Simulation summary

Cu2Ga2STe3 (space group C2), Ag substituting for Cu, 1 in 8 / PET-OMat-S+D3(BJ) (machine-learned potential) / ΔE_sub 0.16 eV
V3MnIr4 (space group Cmmm), silver substitutional on iridium (site 2 of 2), substitution level 1/16 / DFT-r2SCAN (remark: doubtful) / ΔE_sub 1.99 eV
HfZr4TiN6 (space group Pm), C substituting for N (next to 2 Ti and 4 Zr), 1 in 12 / DFT-PBEsol / ΔE_sub 1.71 eV
Si6CGe5 (space group C222), aluminum substitutional on silicon (next to 1 C), substitution level 1/12 / r²SCAN+rVV10 (remark: doubtful) / ΔE_sub -0.02 eV
Pb3CdSnTe5 (space group Cm), bismuth substitutional on lead (site 2 of 3), substitution level 1/9 / DFT-PBEsol / ΔE_sub 0.70 eV
Ta3WO6 (space group R3), zirconium substitutional on tantalum (site 3 of 3), substitution level 1/12 / DFT (LDA) (remark: doubtful: it includes the strain energy of another functional's geometry) / ΔE_sub -1.43 eV
D03 Fe3Ga (space group Fm-3m), cobalt substitutional on iron (next to 8 Fe), substitution level 1/24 / r²SCAN+rVV10 / ΔE_sub -0.10 eV
Sn3Si5C3Ge5 (space group Pm), P substituting for Ge (site 1 of 5), 1 in 10 / r²SCAN+SOC (remark: doubtful: it includes the strain energy of another functional's geometry) / ΔE_sub -0.17 eV
SrPt4As6 (space group C2/c), tin substitutional on arsenic (site 2 of 3), substitution level 1/24 / DFT-r2SCAN / ΔE_sub 1.19 eV
Ti2Ni9Sb (space group P4/mmm), silicon substitutional on antimony, substitution level 1/4 / DFT-HSE06 / ΔE_sub -0.93 eV
HfMoN2 (space group P312), indium substitutional on molybdenum (site 3 of 3), substitution level 1/9 / DFT-PBEsol / ΔE_sub 3.39 eV
PdCuF6 (space group R-3), nickel substitutional on copper, substitution level 1/4 / BEEF-vdW (remark: doubtful: it includes the strain energy of another functional's geometry) / ΔE_sub -0.89 eV